Hf0.5Zr0.5O2:Sc (Pca2₁, 12.5% cation-site substitution, 3.12% of O sites vacant for charge balance) ((111)-oriented film at 0% biaxial strain, single Hf14Zr14Sc4O62 special quasirandom structure) was studied in r²SCAN (remark: not checked against measurements), where its average clamped static dielectric constant equals 27.2, its out-of-plane static relative permittivity of the film, strain-clamped equals 26.4, its average high-frequency dielectric constant ε_∞ equals 4.78, its long-axis (a) static dielectric constant, strain-clamped equals 20.5, its static dielectric constant along b at fixed strain equals 25.7 and its static dielectric constant parallel to the polarization axis c at constant strain equals 35.3. diamond-structure Ge (Fd-3m) in which Sb replaces 1.85% of the atoms (N_Sb = 8.1×10²⁰ cm⁻³) (periodically repeated neutral dopants, lattice constants fixed at the undoped r2SCAN values, no SOC, L-point conduction band edge) was studied in LAK on r²SCAN geometries (remark: the same calculation in HSE06 missed its lab check; the sampled k-points may miss some valleys), where its absorption-edge upshift ΔE (undoped host + jellium, same electron concentration n) equals 0.386 eV, its m*_opt (undoped host + jellium, same electron concentration) equals 0.188 m₀ and its bare free-carrier plasmon energy of the impurity-free host with the same number of added electrons in jellium equals 2.44 eV. gaseous H2CS (name: thioformaldehyde) was studied in ωB97M-V//ωB97X-D3(BJ), where its S 3p character of the vertically ionized orbital equals 91 %, its H 1s character of the vertically ionized orbital equals 8 % and its root-mean-square radius of the orbital emptied on vertical ionisation equals 1.4 Å. copper dialuminide (space group I4/mcm) (Cu-rich by 0.2 at.%) was studied in RPBE + transition-state theory with r²SCAN vibrations (remark: the same calculation in r2SCAN missed its lab check on diffusion in compounds; a lower path may exist), where its activation energy for net-transport (non-tracer) diffusion of Al in the basal plane at 300 °C equals 1.49 eV, its log10 of the mass-transport (not tracer) diffusion coefficient of Al in cm²/s at 100 °C in the basal plane equals -22.5, its log10 of the mass-transport (not tracer) diffusion coefficient of Al in cm²/s at 300 °C in the basal plane equals -15.5 and its log10 of the mass-transport (not tracer) diffusion coefficient of Al in cm²/s at 400 °C in the basal plane equals -13.6. An isolated 0.46 nm thick (111) slab of molybdenum (space group Im-3m) (thickness of 5 atomic planes) was studied in PBEsol on rescaled r²SCAN geometries (remark: this method missed its lab check on elements' work functions), where its electron work function equals 3.95 eV. Within harmonic transition-state theory on rev-vdW-DF2, AlCl2* -> AlCl* + Cl* on γ-TiAl(110) with Al termination (remark: this method missed its lab check on barriers) is found to have a log10 of the forward rate coefficient in s⁻¹ at 200 °C of 9.2, a log10 of the forward rate coefficient in s⁻¹ at 300 °C of 9.8, a log10 of the forward rate coefficient in s⁻¹ at 400 °C of 10.2 and a log10(k_rev/s⁻¹) at 300 °C, per site at unit coverages of 11.6. the reaction CH3CO* → CH3* + CO* on Co(0001) was studied in RPBE//rev-vdW-DF2 (remark: not checked against measurements), where its reaction energy for separately adsorbed reactants and products equals -0.53 eV. the gas-phase dissociation TaF5(py) → TaF5 + pyridine (py: pyridine) was studied in ωB97M-V//ωB97X-D3(BJ) (remark: not checked against measurements), where its bond cleavage energy at 0 K equals 1.47 eV. The point defect Co(i) in ordered Ga0.125Al0.875N (space group Cm) (ordered alloy) was studied in HSE (remark: a lower state may be missing; less sure for a partly filled d or f shell; a charge may not be stable; the host's gap may be too narrow; this method missed its lab check), where its charge-state transition level (2+/3+) referenced to the VBM equals 0.16 eV and its charge-state transition level (2+/3+) under the CBM equals 5.07 eV. A Zn atom (bonded to 4 O; to 5 O without the defect; 3.77 Å from the defect) at interstitial H (charge +1; as a hydroxyl; nearest metals Zn at 2.3 Å, In at 2.3 Å, Zn at 2.4 Å, Ga at 2.7 Å and Zn at 3.0 Å) in amorphous In-Ga-Zn oxide (In:Ga:Zn = 2:1:3) was studied in r²SCAN (remark: not checked against measurements; a learned potential made the glass; without the cell's charged background, about 0.2 eV higher per unit of positive charge; with the core hole its sign may differ), where its initial-state Zn 1s core-level shift (CLS) from the mean Zn binding energy in the defect-free film equals -0.37 eV and its initial-state Zn 1s core-level shift (CLS) from the same atom's binding energy in the pristine structure equals 0.05 eV. Within ωB97X-D3(BJ), gaseous AlCpCl⁻ (singlet, rearranged, anion of: chloro(cyclopentadienyl)aluminium) is found to have a minimum internuclear distance r_min(Al–C) of 2.500 Å and an aluminum–chlorine distance of 2.331 Å. Vacancy-assisted In migration in nickel monoaluminide (space group Pm-3m) (on the Al sublattice, in a pair with one Al vacancy) was studied in RPBE on r²SCAN geometries (remark: the same calculation in r2SCAN missed its lab check; an upper bound), where its activation energy for diffusion with a frozen-in vacancy concentration equals 1.54 eV. interstitial H near the interface of SiO2 on the polar faces of 4H-SiC (2.4 Å into the 4H-SiC from interface 2, the C face, (000-1), of 4H-SiC against SiO2, bonded to 1 C + 1 Si at charge +1, bonded to 1 C at charge -1) was studied in HISS (remark: one site in one model; the same calculation in HSE06 missed its lab check), where its position of the +1/0 charge transition level relative to the valence-band maximum of 4H-SiC equals 0.53 eV and its position of the 0/-1 charge transition level relative to the valence-band maximum of 4H-SiC equals 2.50 eV. A vacancy of O in HfSiO4 (space group I41/amd) (charge +1, spin 1/2, about Cs symmetry, nucleus: O with 1 Si at 1.63 Å and 2 Hf at 2.14 to 2.22 Å, 3.47 Å from the atom with the most spin, mean of 2 alike) was studied in r²SCAN on HSE06 geometries (remark: this charge is never the stable one), where its e²qQ/h for ¹⁷O equals -2.31 MHz and its net spin within the atom's Voronoi cell equals 0.027 electrons. Within HSE06+rVV10 on r²SCAN+rVV10 geometries, single Ru atom on freestanding h-BN monolayer with a 21.8° tilt grain boundary of pentagon-heptagon (5-7) pairs containing N-N bonds (at the site where it settles coming from above, 96 atoms per repeat unit of the sheet) (remark: the cell has a second, opposite boundary) is found to have a HOMO level, with the atom-side vacuum level as zero of -4.77 eV and a lowest unoccupied level relative to vacuum on the atom side of -2.56 eV. the reaction LaI2(OH)⁺(g, rearranged) → LaI(OH)⁺(g) + I(g) was studied in ωB97M-V//ωB97X-D3(BJ) (remark: not checked against measurements), where its dissociation energy at 0 K equals 1.05 eV. P interstitial migration in iridium (space group Fm-3m) was studied in r²SCAN+rVV10 on rescaled r²SCAN geometries (remark: not checked against measurements; the small cell strains the interstitial, raising its energy; the small cell strains the saddle, raising its energy), where its activation barrier for 3D migration neglecting zero-point vibrational energy equals 2.31 eV and its ZPE-corrected 3D migration barrier (ZPE from r2SCAN) equals 2.29 eV. Within r²SCAN, B_i at the Σ5 (310)[001] STGB in RuAl (CsCl type) (boundary loaded with 3.55 solute atoms per nm²) (remark: the solute changed the boundary's structure) is found to have a nearest-neighbour B–Ru spacing (minimum) of 2.03 Å, a nearest-neighbour B–Al spacing (minimum) of 2.31 Å, a Q_Bader of solute B of -0.23 e and a grain boundary expansion relative to the clean boundary, measured along the boundary normal of 0.20 Å. The etch step (*N)3SiF + HF(g) + NH3(g) → (*N)2SiF2 + *NH + NH3(g) (HF breaking the Si-N back bond, with NH3 as the proton's relay) on a-Si3N4 (NH2 areal density = 4.3 nm⁻², NH areal density = 4.3 nm⁻²) (at the Si atom initially bonded to one F (1.61 Å) and three N (1.74, 1.74, 1.75 Å), 1.74 Å bond cleaved, 1.16 nm² surface cell) was studied in HSE06-D3(BJ)//r²SCAN+rVV10 (remark: r2SCAN+rVV10 missed its lab check on barriers; a higher saddle may lie on the way; its edge-sharing tetrahedra may be unusually reactive; one patch of a glass that a learned potential made; one site of one small amorphous model; the surface is metastable, as it has a lower form), where its energy barrier from the adsorbed reactants to the transition state equals 2.27 eV, its ΔE‡ measured from the separated reactants equals 0.84 eV and its reverse barrier height measured from the adsorbed product state equals 2.13 eV. Sc3PbC (space group Pm-3m) (crystal structure from r2SCAN) was studied in HSE06 + Boltzmann transport with a constant mean free path (remark: not checked against measurements), where its orbital MR (B ⊥ I, Bλ = 100 T nm, three-axis average) equals 0.25 %, its orbital MR (B ⊥ I, Bλ = 1000 T nm, three-axis average) equals 12 %, its ordinary (orbital) longitudinal magnetoresistance averaged over three axes at a field–mean-free-path product of 100 T nm equals 0.052 % and its ordinary (orbital) longitudinal magnetoresistance averaged over three axes at a field–mean-free-path product of 1000 T nm equals 1.3 %. Within transition-state theory on HSE06-D3(BJ)//r²SCAN+rVV10, the etch step (*O)3SiF + HCl(g) → (*O)2SiClF + *OH (HCl breaking the Si-O back bond) on amorphous SiO2 with 4.1 OH per nm² (at a site where one Si atom starts bonded to F at 1.58, O at 1.60, O at 1.61, O at 1.63 Å, 1.45 nm² cell) (remark: r2SCAN+rVV10 missed its lab check on barriers; one patch of a glass that a learned potential made; one site of one small amorphous model; the reference surface relaxed to a lower form; the surface is metastable, as it has a lower form) is found to have a log10 r (r in s⁻¹ per free site) from the gas phase at 1 Torr, 25 °C of -15.7, a log10 r (r in s⁻¹ per free site) from the gas phase at 1 Torr, 250 °C of -8.1, a log10 r (r in s⁻¹ per free site) from the gas phase at 1 Torr, 600 °C of -3.9, a log10 of the first-order rate constant in s⁻¹ for reaction of the adsorbed reactant at 25 °C of -10.6, a log10 of the first-order rate constant in s⁻¹ for reaction of the adsorbed reactant at 250 °C of -0.9 and a log10 of the first-order rate constant in s⁻¹ for reaction of the adsorbed reactant at 600 °C of 4.3. A Ga atom (bonded to 4 O at 1.81 to 1.93 Å) in amorphous phase of In-Ga-Zn-O with 3:1:1 cation stoichiometry (quenched sample no. 3, free of defects) was studied in r²SCAN with semicore states (remark: such values missed their lab check; a learned potential made the glass), where its ⁷¹Ga quadrupole coupling C_Q (eQV_zz/h) equals -23.7 MHz. An O atom (bonded to 2 In and 1 Zn at 1.96 to 2.07 Å) in amorphous In-Ga-Zn oxide (In:Ga:Zn = 2:1:1) (defect-free, quenched sample 2) was studied in r²SCAN with semicore states (remark: such values missed their lab check; a learned potential made the glass), where its ¹⁷O quadrupole coupling constant (C_Q) equals 5.14 MHz. Within transition-state theory on ωB97M-V//r²SCAN+rVV10, the reaction [C2H3O2]* + Mo(MeCp)(CO)2(NO) → [C2H3O2]Mo(MeCp)(CO)(NO)* + CO (Mo(MeCp)(CO)2(NO) = dicarbonyl(methylcyclopentadienyl)(nitrosyl)molybdenum) at a full inhibitor layer of acetic acid (bound by AcOH + OH* → C2H3O2* + H2O; 5.4 per nm²) on amorphous Al2O3 with 7.2 OH per nm² (1.11 nm² cell, gas at 10 Pa) (remark: not checked against measurements; from a constrained structure, not a true saddle; one patch of a glass that a learned potential made; the reference layer relaxed to a lower form; the slab has a lower form; with estimated vibrations) is found to have an Arrhenius activation energy of the reaction from the adsorbed state at 250 °C of 1.48 eV, a decadic logarithm of the rate coefficient in s⁻¹ for reaction out of the adsorbed state at 250 °C of -2.5, a log10 of the rate constant of the reverse reaction in s⁻¹ at 250 °C of 7.1 and a lg of the reactive collision probability at the surface at 250 °C of -14.1.